DFT results

otherwise H-covered Si(001)-2×1, with its top layer of Ge, band of the wag of H bonded to B and Ge (mixed with the rock of BH2 bonded to two Ge; twist of BH2 bonded to two Ge; one mode per cell) at the reacting site after the step B2H6(g) → BH3* + BH3(g) (at the two atoms of one dimer (bare Ge and bare Ge)), 2.4 nm² cell by PBEsol (remark: the product may have lower forms) => harmonic normal-mode frequency 373 cm⁻¹